LDA+U gives DyRuSi3 (I4mm) (remark: doubtful) a density of electronic states g(E) within roughly 0.2 eV on either side of the Fermi level of 0.379 states/eV per atom.
PBEsol gives PdCd (Pnma, no. 62) a density of electronic states g(E) within roughly 0.2 eV on either side of the Fermi level of 0.395 states/eV per atom.
r2SCAN predicts that CrWN2 (Pmm2, no. 25) has a density of electronic states g(E) within roughly 0.2 eV on either side of the Fermi level of 0.642 states/eV per atom, an average Fermi velocity of 3.233 10⁵ m/s, a G_Hill of 172.2 GPa, a Young's modulus E in the Hill approximation of 448.2 GPa, a Poisson's ratio from the Hill-averaged bulk and shear moduli of 0.301 and a vL (polycrystal) of 7.140 km s⁻¹.
MS-PBEl predicts that Ti2PdPtZn2In2 (P-4m2) has a density of electronic states g(E) within roughly 0.2 eV on either side of the Fermi level of 0.459 states/eV per atom.
AM05 predicts that IrNi7 (Fm-3m, no. 225) has a density of electronic states g(E) within roughly 0.2 eV on either side of the Fermi level of 1.817 states/eV per atom, a spin polarisation near the Fermi level of -47.94 % and a maximum atom-resolved spin moment of 0.774 μ_B.
SCAN+rVV10 predicts that Cd3Pt4Hg (I4/mmm, no. 139) has a density of electronic states g(E) within roughly 0.2 eV on either side of the Fermi level of 0.259 states/eV per atom.
r²SCAN+SOC predicts that HfMo2TiN2 (Pm) has a density of electronic states g(E) within roughly 0.2 eV on either side of the Fermi level of 0.431 states/eV per atom.
PBEsol predicts that PtCu3 (Pm-3m, no. 221) (uniaxially strained by +3% along [110], zero transverse strain) has a density of electronic states g(E) within roughly 0.2 eV on either side of the Fermi level of 0.486 states/eV per atom, an average Fermi velocity of 5.511 10⁵ m/s, a strain-induced change in total energy of 9.640 meV atom⁻¹ and a uniaxial stress (+ tensile, − compressive) of 7.985 GPa.
TASK predicts that Sr2NiCuSb2 (P-6m2, no. 187) (+1.2% biaxial strain parallel to (0001)) has a density of electronic states g(E) within roughly 0.2 eV on either side of the Fermi level of 0.569 states/eV per atom.
PBEsol predicts that YNi2Zn (P6_3/mmc, no. 194) has a density of electronic states g(E) within roughly 0.2 eV on either side of the Fermi level of 0.546 states/eV per atom, a G_Hill of 43.32 GPa, a Young's modulus E in the Hill approximation of 113.4 GPa, an elastic tensor component C11 of 189.3 GPa, an elastic tensor component C12 of 98.19 GPa and an elastic tensor component C13 of 57.14 GPa.
r²SCAN+D3(BJ) gives hcp Pb (P6_3/mmc, no. 194) a density of electronic states g(E) within roughly 0.2 eV on either side of the Fermi level of 0.529 states/eV per atom and an average Fermi velocity of 12.14 10⁵ m/s.
PBEsol gives Sc2Te (I4/mmm, no. 139) (-3% biaxial strain parallel to (001)) a density of electronic states g(E) within roughly 0.2 eV on either side of the Fermi level of 0.810 states/eV per atom, a strain-induced change in total energy of 18.20 meV atom⁻¹ and a mean in-plane stress (negative in compression) of -4.789 GPa.
HSE06 predicts that Ta5Pt (Cmmm, no. 65) has a density of electronic states g(E) within roughly 0.2 eV on either side of the Fermi level of 0.613 states/eV per atom, a G_Hill of 63.89 GPa, a Young's modulus E in the Hill approximation of 175.2 GPa, a Poisson's ratio from the Hill-averaged bulk and shear moduli of 0.371, a vL (polycrystal) of 4.215 km s⁻¹ and a shear sound speed (polycrystalline) of 1.910 km s⁻¹.
optB88-vdW gives ZnGe (Cmc2_1, no. 36) (remark: doubtful) a density of electronic states g(E) within roughly 0.2 eV on either side of the Fermi level of 0.335 states/eV per atom.
PBEsol gives PtAu2Zn (P4mm) (on the lattice of NiAu2Zn) a density of electronic states g(E) within roughly 0.2 eV on either side of the Fermi level of 0.252 states/eV per atom, a direction-averaged Drude plasma frequency of 7.188 eV, an in-plane Drude plasma frequency of 6.778 eV, a c-axis Drude plasma frequency of 7.946 eV, a directionally averaged resistivity–mean free path product of 10.72 10⁻¹⁶ Ω m² and an in-plane ρλ product of 11.56 10⁻¹⁶ Ω m².
r²SCAN+SOC predicts that Ti4ZrN4 (I4/m, no. 87) has a density of electronic states g(E) within roughly 0.2 eV on either side of the Fermi level of 0.468 states/eV per atom.
r2SCAN predicts that AgCuAl (P-3m1, no. 164) has a density of electronic states g(E) within roughly 0.2 eV on either side of the Fermi level of 0.213 states/eV per atom, a direction-averaged Drude plasma frequency of 7.872 eV, an in-plane Drude plasma frequency of 8.193 eV, a c-axis Drude plasma frequency of 7.187 eV, a directionally averaged resistivity–mean free path product of 10.23 10⁻¹⁶ Ω m² and an in-plane ρλ product of 9.450 10⁻¹⁶ Ω m².
HSEsol predicts that Nb2Ni (Fmmm, no. 69) has a density of electronic states g(E) within roughly 0.2 eV on either side of the Fermi level of 0.596 states/eV per atom and an average Fermi velocity of 5.681 10⁵ m/s.
r2SCAN gives ZrNbMo2Ge2 (P4mm, no. 99) a density of electronic states g(E) within roughly 0.2 eV on either side of the Fermi level of 0.624 states/eV per atom, a direction-averaged Drude plasma frequency of 4.491 eV, an in-plane Drude plasma frequency of 5.041 eV, a c-axis Drude plasma frequency of 3.111 eV, a directionally averaged resistivity–mean free path product of 11.82 10⁻¹⁶ Ω m² and an in-plane ρλ product of 9.891 10⁻¹⁶ Ω m².
r²SCAN+SOC predicts that TaWGe (P4/nmm, no. 129) (at the lattice parameters of TaVGe) has a density of electronic states g(E) within roughly 0.2 eV on either side of the Fermi level of 0.488 states/eV per atom.
LDA predicts that Zn3Cu (Pmmm, no. 47) has a density of electronic states g(E) within roughly 0.2 eV on either side of the Fermi level of 0.257 states/eV per atom and an average Fermi velocity of 10.93 10⁵ m/s.
PBEsol+SOC gives PtTe (P6_3/mmc, no. 194) a density of electronic states g(E) within roughly 0.2 eV on either side of the Fermi level of 0.577 states/eV per atom.
HISS predicts that BaAu2BP (I4mm, no. 107) has a density of electronic states g(E) within roughly 0.2 eV on either side of the Fermi level of 0.268 states/eV per atom.
LDA gives Au2Sb (Fm-3m, no. 225) a density of electronic states g(E) within roughly 0.2 eV on either side of the Fermi level of 0.337 states/eV per atom and an average Fermi velocity of 8.777 10⁵ m/s.